First-principles data

| Compound | Symmetry | Case | Method | Remark | E_surf [J m-2] |
|---|---|---|---|---|---|
| Zr₂WRu₅B₂ (zirconium tungsten ruthenium boride) | P4/mbm, no. 127 | (311) surface | r2SCAN meta-GGA | - | 2.92 |
| ordered Mg₀.₂₅Cd₀.₇₅Se(100) surface | P4̄3m, no. 215 | - | r2SCAN+rVV10 | - | 0.60 |
| LaNi₂Ir₃ intermetallic | Amm2, no. 38 | (011) surface, without spin polarization | r2SCAN meta-GGA | - | 1.97 |
| ErNi4P2 | P42/mnm | (221) surface, no spin | r2SCAN meta-GGA | - | 1.70 |
| Rb2Na | P63/mmc | (10-14) surface | r2SCAN+rVV10 | - | 0.12 |
| SrCaLaCu₂ZnSi₃(100) surface | Ama2, no. 40 | - | r2SCAN meta-GGA | - | 1.23 |
| alpha-AlF₃(011̄2) surface | R3̄c, no. 167 | - | r2SCAN meta-GGA | may be polar | 2.74 |
| Mg₁₁Zn₄TiS₁₆ (magnesium zinc titanium sulfide) | P1, no. 1 | (001) surface | r2SCAN meta-GGA | - | 0.60 |
| La₅Th₃Ge₆ (lanthanum thorium germanide) | P1, no. 1 | (1̄11) surface | r2SCAN meta-GGA | - | 1.04 |
| B₂AsP(011̄1) surface | P3m1, no. 156 | - | r2SCAN+rVV10 | may be polar | 1.97 |
| CaCu2ZrO4 | P2/c | (010) surface | r2SCAN meta-GGA | - | 0.76 |
| CsSc₂PaS₄ (cesium scandium protactinium sulfide) | R3̄m, no. 166 | (0001) surface | r2SCAN meta-GGA | - | 0.36 |